DFT results

- gaseous ZrH3Cl⁻, doublet, anion of: chlorotrihydridozirconium: ωB97X-D3(BJ) zero-point energy correction 0.414 eV, lowest harmonic vibrational frequency 239 cm⁻¹, max. harmonic vib. freq. 1528 cm⁻¹
- gaseous CoBr(CO)3⁺, doublet, cation of: bromotricarbonylcobalt: ωB97X-D3(BJ) (remark: a ground state's spin is unsure) zero-point energy correction 0.708 eV, lowest harmonic vibrational frequency 56 cm⁻¹, max. harmonic vib. freq. 2338 cm⁻¹
- gaseous Rh(Me-amd)2⁻, singlet, anion of: bis(N,N'-dimethylacetamidinato)rhodium: ωB97X-D3(BJ) zero-point energy correction 7.084 eV
- gaseous AlH3(CO)⁻, doublet, anion of: carbonyltrihydridoaluminium: ωB97X-D3(BJ) zero-point energy correction 0.691 eV, lowest harmonic vibrational frequency 119 cm⁻¹, max. harmonic vib. freq. 1866 cm⁻¹
- gaseous pyrazine⁻, doublet, anion of: pyrazine: ωB97X-D3(BJ) (remark: more diffuse functions might bind the anion more; the ion is at best metastable) zero-point energy correction 1.983 eV
- gaseous AlMe2(iBu), name: isobutyldimethylaluminium: ωB97X-D3(BJ) zero-point energy correction 5.248 eV
- gaseous Ir(O)H2, name: dihydridooxoiridium: ωB97X-D3(BJ) zero-point energy correction 0.459 eV
- gaseous CFBr2⁺, singlet, cation of: dibromofluoromethyl radical: ωB97X-D3(BJ) zero-point energy correction 0.249 eV
- gaseous ZnH(OtBu)⁻, doublet, anion of: (tert-butoxo)hydridozinc: ωB97X-D3(BJ) (remark: the ion is at best metastable) zero-point energy correction 3.522 eV
- gaseous Ru(allyl)Cl(CO)⁺, doublet, cation of: (allyl)(carbonyl)chlororuthenium: ωB97X-D3(BJ) zero-point energy correction 2.235 eV
- gaseous AlCl2(NH2)⁻, doublet, anion of: amidodichloroaluminium: ωB97X-D3(BJ) zero-point energy correction 0.736 eV, lowest harmonic vibrational frequency 73 cm⁻¹, max. harmonic vib. freq. 3665 cm⁻¹
- gaseous Mo(NtBu)2Br, name: bromobis(tert-butylimido)molybdenum: ωB97X-D3(BJ) zero-point energy correction 6.959 eV
- gaseous HiPr-amd⁺, doublet, cation of: N,N'-diisopropylacetamidine: ωB97X-D3(BJ) zero-point energy correction 6.978 eV
- gaseous PH(CF3), name: hydrido(trifluoromethyl)phosphorus: ωB97X-D3(BJ) zero-point energy correction 0.608 eV, lowest harmonic vibrational frequency 201 cm⁻¹, max. harmonic vib. freq. 2450 cm⁻¹
- gaseous Ta(NtBu)(OH)⁺, doublet, cation of: (tert-butylimido)(hydroxo)tantalum: ωB97X-D3(BJ) zero-point energy correction 3.838 eV
- gaseous WOBr4, name: tetrabromooxotungsten: ωB97X-D3(BJ) zero-point energy correction 0.194 eV, lowest harmonic vibrational frequency 26 cm⁻¹, max. harmonic vib. freq. 1114 cm⁻¹